Q: What does PET-OMAD-S (machine-learned potential) give for Sn3ReS2Se6 in P3m1, #156 (remark: doubtful: it includes the strain energy of another functional's geometry)?
A: The formation energy is -0.24 eV per atom.

Task: estimate the optB88-vdW result for RhCs3F6 in R-3, #148.
Answer: formation energy -2.69 eV per atom

Task: estimate the HSE06 result for VNa2CsSe4 in I-42m, #121.
Answer: formation energy -1.08 eV per atom

Q: What does TPSS give for VO2 (vanadium(IV) oxide) in Fm-3m, #225 (remark: doubtful: it includes the strain energy of another functional's geometry)?
A: The formation energy is -2.09 eV per atom.
As measured, VO2 (P21/c) has a formation enthalpy of -713 kJ/mol (298 K).

Task: estimate the PBEsol result for GeSb2S2Te2 in Pmm2.
Answer: formation energy -0.06 eV per atom

Q: What does PBEsol give for WMoRu5Ir in P1?
A: The formation energy is -0.15 eV per atom.

Task: estimate the r2SCAN+D3(BJ) result for C4H6N2Se2Ge in Pmmn, #59.
Answer: formation energy 0.01 eV per atom

Task: estimate the rev-vdW-DF2 result for Ta2Te9 in C2/c, #15.
Answer: formation energy -0.17 eV per atom

Q: What does PET-OMat-S (machine-learned potential) give for Au2Pt3Ti in Cmmm, #65?
A: The formation energy is -0.49 eV per atom.

Task: estimate the SevenNet-0 (machine-learned potential) result for TaNbGe in I4/mmm, #139.
Answer: formation energy -0.31 eV per atom

Q: What does SevenNet-0+D3(BJ) (machine-learned potential) give for AlScLa2O6 in C2/m, #12?
A: The formation energy is -3.55 eV per atom.

Task: estimate the r2SCAN result for Mn4C3O in R-3m.
Answer: formation energy -0.38 eV per atom